At the r²SCAN+rVV10 level, P63mc CdSe(10-10) on F-43m BP(100) shows a work of separation of 1.27 J m-2, a shortest interfacial contact distance of 1.97 angstrom and an interface dipole barrier of 0.346 eV.

At the r²SCAN+rVV10 level, L12 NbRh$_3$(100) covered by orthorhombic BaPd(111) shows a work of separation of 2.31 J m-2, a shortest interfacial contact distance of 2.58 angstrom and a work function difference (film minus the substrate) of -1.91 eV.

According to r²SCAN+rVV10, C2/c BiVO4(010) on F-43m BN(100) has a work of separation of 3.87 J m-2, a shortest interfacial contact distance of 1.47 angstrom and an interface dipole barrier of -3.63 eV.

According to r²SCAN+rVV10, tetragonal PrOCl(001) covered by tetragonal LaCuOSe(102) has a work of separation of 0.678 J m-2, a shortest interfacial contact distance of 2.85 angstrom and an interface dipole barrier of -0.686 eV.

At the r²SCAN+rVV10 level, tetragonal Cu$_2$ZnSnSe$_4$(100) covered by cubic PbTiO$_3$(100) shows a work of separation of 0.344 J m-2, a shortest interfacial contact distance of 2.82 angstrom and an interface dipole barrier of 0.834 eV.

According to r²SCAN+rVV10, Pm-3m TbHg(111) on Pmmn Ag3Sn(100) has a work of separation of 1.93 J m-2, a shortest interfacial contact distance of 2.86 angstrom and a work function difference (film minus the substrate) of -1.88 eV.

According to r²SCAN+rVV10, F-43m ZnSe(110) on Pca21 HfO2(110) has a work of separation of 0.853 J m-2, a shortest interfacial contact distance of 1.90 angstrom and an interface dipole barrier of 1.33 eV.

According to r²SCAN+rVV10, cubic ZrRu(111) covered by face-centered cubic Pt(111), fit 2 has a work of separation of 4.69 J m-2, a shortest interfacial contact distance of 2.64 angstrom and a work function difference (film minus the substrate) of 1.71 eV.

At the r²SCAN+rVV10 level, ζ-Fe2N-type W$_2$C(010) covered by CuAl2-type FeSn$_2$(110) shows a work of separation of 3.39 J m-2, a shortest interfacial contact distance of 2.03 angstrom and a work function difference (film minus the substrate) of -0.234 eV.

According to r²SCAN+rVV10, cubic ZrRu(110) covered by body-centered cubic Li(110) has a work of separation of 2.17 J m-2, a shortest interfacial contact distance of 2.68 angstrom and a work function difference (film minus the substrate) of -0.982 eV.

According to r²SCAN+rVV10, orthorhombic SiSe$_2$(110) covered by orthorhombic RuAs$_2$(010) has a work of separation of 0.509 J m-2, a shortest interfacial contact distance of 2.71 angstrom and an interface dipole barrier of 0.784 eV.

At the r²SCAN+rVV10 level, hexagonal ScAl$_3$C$_3$(0001) covered by MAX-phase Zr$_2$InN(0001) (remark: this method failed a lab check: work of separation) shows a work of separation of 1.66 J m-2.